First-principles data

| formula | symmetry | theory | result |
|---|---|---|---|
| Ta2NbIr | P4_2/mmc | r2SCAN | Ta 5d orbital occupancy per atom 4.0; DOS-weighted average of E − E_F over occupied Ta 5d states -2.59 eV; Nb 4d orbital occupancy per atom 4.3; DOS-weighted average of E − E_F over occupied Nb 4d states -2.57 eV; Ir 5d orbital occupancy per atom 7.8; DOS-weighted average of E − E_F over occupied Ir 5d states -3.70 eV |
| NiAu2(NH3)2(CN)4 | C2/c | r2SCAN+rVV10 | N 2p orbital occupancy per atom 3.9; centroid of the occupied N 2p PDOS (E_VBM = 0) -5.37 eV; H 1s orbital occupancy per atom 0.4; centroid of the occupied H 1s PDOS (E_VBM = 0) -7.77 eV |